Task: estimate the WC result for a tetragonal TiVZn4(110) slab [P4/mmm, No. 123] (3.8 Å film).
Answer: magnetic moment 0.23 μB/atom

Q: What does HSE06 give for a thin film exposing the (100) face of MnPd2Ga (about 8 Å thick ({110} on the underlying tetragonal axes), with Cd for the outermost Ga)?
A: The magnetic moment is 1.19 μB/atom.

Q: What does PBEsol give for monoclinic MnCoFe2Pt4Pd2Ni2 [Pm, No. 6]?
A: The magnetic moment is 1.16 μB/atom.

Task: estimate the PBEsol result for a tetragonal Mg2TiAu3(110) slab [P4/mmm, No. 123] (4.5 Å film).
Answer: magnetic moment 0.16 μB/atom

Q: What does HSE12 give for a (10-10) film of Zr2NiZn3 (about 9 Å thick (on the ordered crystal's own axes), with Ag for the outermost Zn)?
A: The magnetic moment is 0.43 μB/atom.

Q: What does r2SCAN give for a thin film exposing the (11-20) face of rubidium hexafluororuthenate(V) (RbRuF6) (about 8 Å thick, with Cl for the outermost F)?
A: The magnetic moment is 0.38 μB/atom.

Q: What does PBEsol give for a thin film exposing the (110) face of BaY2Ag3 (about 8 Å thick (on the ordered crystal's own axes), with Eu for the outermost Ba)?
A: The magnetic moment is 0.83 μB/atom.

Task: estimate the vdW-DF-cx result for a thin film exposing the (111) face of Ti3Ga (about 9 Å thick, with Au for the outermost Ga).
Answer: magnetic moment 0.14 μB/atom

Q: What does HSEsol give for triclinic Li2TlMnBr6 [P-1, No. 2]?
A: The magnetic moment is 0.40 μB/atom.

Q: What does r2SCAN+rVV10 give for Co3AgCu2 [Pm]?
A: The magnetic moment is 0.93 μB/atom.

Task: estimate the PBEsol result for a thin film exposing the (100) face of YMnPdSi2 (about 8 Å thick, with Cu for the outermost Mn).
Answer: magnetic moment 0.29 μB/atom

Task: estimate the vdW-DF2 result for a rhombohedral FeCo2Ni2(11-20) slab [R3m, No. 160] (7.4 Å film).
Answer: magnetic moment 1.45 μB/atom

Q: What does PBEsol+D3(BJ)+U give for hexagonal CaMg6Gd [P-6m2, No. 187]?
A: The magnetic moment is 1.01 μB/atom.

Q: What does LDA give for the (110) surface of CrRuIrGa [F-43m] (8.4 Å film) (remark: not the ground state)?
A: The magnetic moment is 0.45 μB/atom.

Task: estimate the LDA result for the (10-11) surface of MnPt2Sn4 [R-3m] (11.1 Å film).
Answer: magnetic moment 0.55 μB/atom

Q: What does PBEsol give for a monoclinic MnSbTe(001) slab [P21/c, No. 14] (5.9 Å film)?
A: The magnetic moment is 0.82 μB/atom.

Task: estimate the BEEF-vdW result for a tetragonal NiFe(110) slab [I41/amd, No. 141] (9.9 Å film).
Answer: magnetic moment 1.73 μB/atom

Q: What does r2SCAN give for a thin film exposing the (11-20) face of SrIrNiZn (about 8 Å thick, with Ru for the outermost Ir)?
A: The magnetic moment is 0.29 μB/atom.

Task: estimate the rev-vdW-DF2 result for orthorhombic CrGaS3 [Cmc21, No. 36].
Answer: magnetic moment 0.60 μB/atom

Q: What does PBEsol+SOC give for a tetragonal Pr2Fe2O3Se2(100) slab [I4/mmm, No. 139] (3.9 Å film)?
A: The magnetic moment is 1.22 μB/atom.

Q: What does r2SCAN give for orthorhombic Ti5Co6Zn [Immm, No. 71]?
A: The magnetic moment is 0.33 μB/atom.

Task: estimate the PBEsol result for orthorhombic MnRh6Cd5 [Cmmm, No. 65].
Answer: magnetic moment 0.27 μB/atom

Q: What does PBEsol give for a rhombohedral FrRuF6(11-20) slab [R-3m, No. 166] (8.1 Å film)?
A: The magnetic moment is 0.38 μB/atom.

Task: estimate the LDA result for a nanosheet of monoclinic CuAsF5 [C2/c, No. 15] (2 layers) (remark: not the ground state).
Answer: magnetic moment 0.00 μB/atom